First-principles data

cubic Y2O3 in Ia-3, copper-on-yttrium substitution (Cu_Y), charge state +2, S = 1, Y site with 6 O neighbors at 2.28 Å on average, approximate C1 symmetry | r²SCAN on HSE06 geometries (remark: a lower, rearranged state exists) | net spin on all the Cu atoms 0.02 electrons | net spin on all the O atoms 2.02 electrons | net spin on all the Y atoms -0.04 electrons
monoclinic HfO2 in P21/c, nitrogen–copper complex (N_O–Cu_i), defect charge +1, S = 1/2, O position (3 × Hf, d_avg = 2.08 Å), ~C1 point symmetry | PBEsol on HSE06 geometries | net spin on all the Cu atoms 0.46 electrons | net spin on all the Hf atoms 0.02 electrons | net spin on all the N atoms 0.17 electrons | net spin on all the O atoms 0.36 electrons